DFT results

RPBE//rev-vdW-DF2 gives the reaction chd* → cyclo[CH2CHCHCHCHCH]* + H* on Ru(0001) precovered with 1.9 (MeCp) per nm² (1.59 nm² cell, chd: 1,3-cyclohexadiene) (remark: any barrier to entering the layer is left out) a transition-state energy relative to the gas-phase reactant of 0.21 eV.